r2SCAN gives the gallium telluride Ga4Te (space group P-3m1, no. 164) a net magnetic moment of 0.0 μB per atom.